(HF)3(H2S)(NH2F) was studied in B3LYP-D3(BJ), where its largest H-F stretch equals 10.6 pm.
(HF)2(HBr)(CH3OH)(CH3SH) was studied in B3LYP-D3(BJ), where its largest H-F stretch equals 8.50 pm.